a-InGaZnO₄ model prepared by cooling at 3 K/ps, O atom (bonded to 3 In and 1 Ga at 2.02 to 2.29 Å), melt-quench model no. 8, without defects by r2SCAN with semicore states (remark: such values missed their lab check; a learned potential made the glass) → ¹⁷O C_Q 3.19 MHz